DFT results

compound  system  functional  remark  equilibrium trap charge state with the Fermi level at Ev of GaN [e]  stable charge state at the CBM of GaN [e]
near-interface Ga dangling bond (3 × N back bonds) with SH added, Si3N4 on polar GaN faces  0.6 Å inside GaN from interface 1, Si3N4/GaN on the (0001) Ga face  hybrid DFT (HSE06)  one site in one model; shallow levels aren't counted; a lower structure may be missing; the passivant also bonds to other atoms; a nearby site is lower; a lower state of another sort isn't counted; the defect moves or rebonds away from this site; the carrier is trapped on other atoms nearby; its depth differs with its charge  1  0.00